| Compound | Method | Remark | Result |
|---|---|---|---|
| gas-phase dissociative electron attachment e⁻ + Ti(NMe2)(OH)3 → Ti(NMe2)(OH)2 + OH⁻ | r²SCAN-D4//ωB97X-D3(BJ) | not checked against measurements | thermochemical threshold energy at 0 K 3.08 eV |
| Pd_Pt defect in a free-standing 1T-PtSe2 monolayer | rev-vdW-DF2 | a lower bound, as the guest's own compounds aren't counted; not checked against measurements | formation energy when neutral (Pt-rich, with Pd from fcc Pd) 0.39 eV; formation energy when neutral (Se-rich, with Pd from fcc Pd) -0.49 eV |